DFT results

Calculations on CrAg2O2 (P-3m1) with r²SCAN yield a bulk modulus K of 141 GPa.
Calculations on Tc3Al2Si4 (C2) with r²SCAN yield a bulk modulus K of 216 GPa.
With r²SCAN, we obtain for Cu7PbSb8F48 (Fm-3m) a bulk modulus K of 56 GPa.
Calculations on Y2PS (I41/amd) with r2SCAN+rVV10 yield a bulk modulus K of 97 GPa.
With r²SCAN, we obtain for MgNiSi2 (P21/m) a bulk modulus K of 114 GPa.
Calculations on Mn3Li2F8 (P4332) with r2SCAN+U yield a bulk modulus K of 47 GPa.
With r2SCAN+rVV10, we obtain for LiKSe (P4/nmm) a bulk modulus K of 28 GPa.
With r²SCAN, we obtain for Al4CuPt (P4/mmm) a bulk modulus K of 121 GPa.
With r2SCAN+U+rVV10, we obtain for FeCdCl4 (P-42c) a bulk modulus K of 16 GPa.
With r²SCAN, we obtain for V12Ni (R-3m) a bulk modulus K of 162 GPa.
Calculations on GaCoCe (C2/m) with PBEsol yield a bulk modulus K of 98 GPa.
Calculations on TiZnF6 (R-3) with r²SCAN yield a bulk modulus K of 20 GPa.